Simulation summary

shorted capacitor with a tetragonal BaTiO3 (001) ferroelectric layer (P4mm) on SrRuO3(001) with SrO termination and under Au(001), 17 cation planes thick, ending in TiO2, cubic perovskite SrRuO3 and fcc Au strained to fit the film, abrupt single-domain model, polarized away from the top interface, reached by spontaneous reversal from the opposite polarity, at the interface that the polarization points toward by r2SCAN+rVV10 (remark: not checked against measurements) => area-normalised count of contacts from film titanium to electrode oxygen 6.4 per nm², length of the shortest contact between titanium in the film and oxygen in the electrode 1.81 angstrom, mean contact distance between the film's titanium and the electrode's oxygen atoms 1.81 angstrom, area-normalised count of contacts from film oxygen to electrode strontium 25.4 per nm², length of the shortest contact between oxygen in the film and strontium in the electrode 2.84 angstrom, mean contact distance between the film's oxygen and the electrode's strontium atoms 2.84 angstrom
(001)-oriented tetragonal P4mm PbTiO3 sandwiched between a SrO-terminated SrRuO3(001) bottom electrode and a SrO-terminated SrVO3(001) top electrode, electrodes shorted, 17 cation planes thick, ending in TiO2, cubic perovskite SrRuO3 and cubic perovskite SrVO3 strained to fit the film, abrupt single-domain model, polarized away from the top interface, at the interface that the polarization points away from by r2SCAN+rVV10 (remark: not checked against measurements) => area-normalised count of contacts from film titanium to electrode oxygen 6.6 per nm², length of the shortest contact between titanium in the film and oxygen in the electrode 2.23 angstrom, mean contact distance between the film's titanium and the electrode's oxygen atoms 2.23 angstrom, area-normalised count of contacts from film oxygen to electrode strontium 26.6 per nm², length of the shortest contact between oxygen in the film and strontium in the electrode 2.59 angstrom, mean contact distance between the film's oxygen and the electrode's strontium atoms 2.59 angstrom